| compound | space group | case | method | remark | CBM depth below vacuum [eV] |
|---|---|---|---|---|---|
| ST12 germanium(100) | - | H-terminated 11.9 Å slab | optB88-vdW | - | 4.00 |
| SiO$_2$ (silicon(IV) oxide) | - | (10$\bar{1}$1)-oriented slab, ≈14-Å-thick layer | HSE06 | - | 4.17 |
| Ca2RhF8 | C2/m | (001) surface, 8.5 Å film | r²SCAN | - | 6.05 |
| MgBe$_2$S$_3$(010) | Cc | film 16.4 angstroms in thickness | LAK | - | 2.41 |
| Sr2CN2F2 | P-3m1 | (11-20) surface, 6.0 Å film | PBEsol | - | 1.19 |
| Ca$_6$SeTe$_5$(010) | C2/m | film 6.6 angstroms in thickness | r²SCAN | - | 2.83 |
| Sn$_2$TeS$_6$ | P$\bar{3}$1m | 2D sheet, 2 monolayers | revTPSS | - | 4.90 |
| FrInO$_2$(110) | I$\bar{4}$2d | film 20.2 angstroms in thickness | HISS | doubtful: the cell may not be fully relaxed | 2.32 |
| Cs$_2$CaCl$_2$I$_2$(100) | I4/mmm | film 8.1 angstroms in thickness | r2SCAN+D4 | - | 1.10 |
| In$_4$S$_2$Se$_3$Te | - | neutral selenium-site vacancy (V$_{\mathrm{Se}}$) (site 2 of 3) in a sheet, 20 atoms/cell | HISS+SOC | doubtful | 5.36 |
| CsCdAs | P4/nmm | (100) surface, 6.9 Å film | r2SCAN+rVV10 | - | 2.53 |
| AlB$_2$PAs$_2$(100) | Imm2 | film 7.0 angstroms in thickness | WC | - | 4.87 |